Simulation summary

| Formula | Space group | Case | Theory | Remark | Result |
|---|---|---|---|---|---|
| FrAgCu₂TeSe | Cm | m/n superlattice, m = 1, n = 1 | PBEsol | - | hole effective mass mh* harmonically averaged over directions 0.497 m_0; Voigt–Reuss–Hill shear modulus 7.84 GPa; Hill-averaged Young's modulus 20.29 GPa; maximum zone-centre phonon frequency ω_max of the modelled cell 311.4 cm^-1; VRH Poisson's ratio 0.294; longitudinal wave velocity of the polycrystalline aggregate 2.195 km/s |
| MnNi5 | Cmmm | on the lattice of TaNi5 | AM05 | - | density of states within about 0.2 eV of the Fermi energy 1.238 states/eV per atom; spin polarization near the Fermi level -45.24 %; highest spin moment of any atom 3.307 μ_B |
| AgCuCdSnSe2S2 | P1 | - | PBEsol | - | volume per atom 23.8 Å^3/atom |
| ScGaAlN3 | Imm2 | +1.5% uniaxial strain along [010] | revPBE0 | - | computed lowest direct bandgap 4.157 eV |
| Te4As3PI4 | P3m1 | +1.6% uniaxial strain along [1-100] | HSE06+D3(BJ) | - | computed electronic band gap 1.32 eV |
| In2AlP2As | P3m1 | -0.5% biaxial strain in the (0001) plane | r²SCAN | - | strain energy per atom 0.614 meV per atom; average in-plane stress (tensile positive) -0.782 GPa |
| Pd₃NiSi₂ | P-4m2 | - | PET-OMat-S (machine-learned potential) | - | single-crystal elastic constant C44 42.78 GPa; VRH Poisson's ratio 0.389; longitudinal wave velocity of the polycrystalline aggregate 5.077 km/s; vt (polycrystal) 2.168 km/s; θD^el 296.4 K |
| Cu₂MoBr₆ | R-3 | - | rVV10 | - | computed electronic band gap 0.00 eV |
| beta-selenium dioxide | - | (001) plane strained biaxially by -0.8% | TPSS | - | computed lowest direct bandgap 4.168 eV |
| LaHgSbO | P4/nmm | - | PBEsol | without LO-TO splitting | highest-frequency Γ mode without LO–TO splitting 342 cm^-1 |
| CaScLi₂Ga₂ | P-3m1 | - | BEEF-vdW | doubtful: the pseudopotential, basis or grid may have caused an error | minimum optical phonon frequency ω_min at the Γ point (imaginary modes negative) 97.18 cm^-1 |
| Ba₃ZnO | Pm-3m | fixed Ca₃ZnO cell | HSE06 | without LO-TO splitting | highest-frequency Γ mode without LO–TO splitting 346 cm^-1 |
| CuGaC₄N₄ | P-43m | - | r²SCAN | - | minimum optical phonon frequency ω_min at the Γ point (imaginary modes negative) 62.99 cm^-1; one-third of the trace of the high-frequency dielectric tensor 2.784; long-wavelength index of refraction (isotropic average) 1.669; birefringence Δn (ne − no) 0.000 |
| FeSi₂ (iron disilicide) | P4/mmm | uniaxial strain ε = -2% along [001] | rVV10 | - | density of states within about 0.2 eV of the Fermi energy 0.428 states/eV per atom; mean magnitude of the group velocity on the Fermi surface 2.099 10⁵ m/s; strain energy per atom 6.258 meV per atom; σ (uniaxial, tension positive) -8.077 GPa |
| HfSiO₄ (hafnium silicate) | P-42₁m | - | r2SCAN0 | - | computed lowest direct bandgap 5.946 eV |
| spinel nickel germanate | - | - | r2SCAN+rVV10 | - | computed electronic band gap 2.19 eV |
| Co3NiF4Br4 | Cm | - | HISS | - | total magnetic moment per atom 0.92 μ_B/atom |
| CrRu₅ | Cmmm | - | PBEsol | - | E_form 0.12 eV per atom |
| CSiGe₂ | Pmm2 | - | r²SCAN | - | calculated density 4.833 g/cc; nearest-neighbor distance averaged over all atoms 2.067 angstrom; unit cell dimension a 3.196 angstrom; unit-cell edge length b 3.769 angstrom; length of lattice vector c 5.289 angstrom; C-site bond length averaged over the 4 nearest neighbours 2.005 angstrom |
| Cu₂MnZrTe₄ | Fmm2 | - | BEEF-vdW | - | hole effective mass mh* harmonically averaged over directions 1.200 m_0; highest spin moment of any atom 4.198 μ_B |
| Au₄InPd₇ | P-43m | - | PBEsol | - | E_form 0.26 eV per atom |
| Ga2Al3As5 | Cm | at 2 GPa | r²SCAN | - | minimum optical phonon frequency ω_min at the Γ point (imaginary modes negative) 75.00 cm^-1 |
| cubic BaNbO₃ | - | P = 15 GPa | HSEsol | - | computed electronic band gap 0.00 eV |
| La₂Ni | I4/mcm | - | vdW-DF-cx | - | density of states within about 0.2 eV of the Fermi energy 1.136 states/eV per atom |
| CuTaAl₆ | P4/mmm | - | EAM (force field) | - | bulk modulus B 87 GPa |
| NbIrAl₂ | P4/mmm | - | LDA | - | θD^el 432.8 K |
| Sc3Sb2 | R-3m | on the lattice of Sc3Bi2 | HSE06 | - | density of states within about 0.2 eV of the Fermi energy 0.763 states/eV per atom |
| CaRh2Zn2B | P4/mmm | - | vdW-DF-cx | - | volume per atom 15.7 Å^3/atom |
| SrMn₂As₂ | P-3m1 | - | LDA | not the ground state | volume per atom 18.7 Å^3/atom |
| Cu₃Sn | P6₃/mmc | (0001) plane strained biaxially by +2% | r²SCAN | - | density of states within about 0.2 eV of the Fermi energy 0.277 states/eV per atom; average in-plane stress (tensile positive) 3.044 GPa |
| TiTe (titanium monotelluride) | Pnma | - | SevenNet-l3i5 (machine-learned potential) | - | maximum zone-centre phonon frequency ω_max of the modelled cell 238.6 cm^-1 |
| CaBiN | Pmmn | - | rev-vdW-DF2 | - | volume per atom 22.0 Å^3/atom |